DFT results

r²SCAN run on BaInO3 in Pm-3m, #221 finished: net magnetic moment = 0.2 μB/atom
HSE run on Ba3Zn2P4 in C2/m finished: electronic permittivity = 9.20, refractive index = 3.03, birefringence = 0.318, reflectance below the gap = 0.254, electronic polarisability = 40.1 Å³ per formula unit
r²SCAN+rVV10 run on GaCrSe3 in Cmc21, #36, for T = 300 K finished: frequency below which heat is carried (50%) = 48 cm-1, frequency below which heat is carried (90%) = 103 cm-1
r²SCAN+rVV10 and r²SCAN run on InAlAs2 in R3m, #160 finished: strongest Raman line = 57 cm-1, strongest Raman line percent of area = 30, strongest Raman line efficiency = 1400 ×10⁻⁹ per cm per sr, total Raman efficiency = 4800 ×10⁻⁹ per cm per sr, mean electronic permittivity = 9.81